HSE gives cubic BeS2 (space group Pa-3, No. 205) (wavelength: 589) a real part of the complex refractive index at 589 nm from HSE06 bands of 2.88 and a birefringence Δn (λ = 589 nm, HSE06 bands) of 0.000.

HSE gives orthorhombic ScSbO4 (space group Cmmm, No. 65) (wavelength: 589) a real part of the complex refractive index at 589 nm from HSE06 bands of 1.94 and a birefringence Δn (λ = 589 nm, HSE06 bands) of 0.138.

HSE predicts that triclinic Nb6MgO16 (space group P1, No. 1) (wavelength: 589) has a real part of the complex refractive index at 589 nm from HSE06 bands of 2.27 and a birefringence Δn (λ = 589 nm, HSE06 bands) of 0.195.

HSE gives cubic Mg3N2 (space group Ia-3, No. 206) (wavelength: 589) a real part of the complex refractive index at 589 nm from HSE06 bands of 2.20 and a birefringence Δn (λ = 589 nm, HSE06 bands) of 0.000.

HSE gives hexagonal TiMgCs3Br9 (space group P6_322, No. 182) (wavelength: 589) a real part of the complex refractive index at 589 nm from HSE06 bands of 2.00 and a birefringence Δn (λ = 589 nm, HSE06 bands) of 0.019.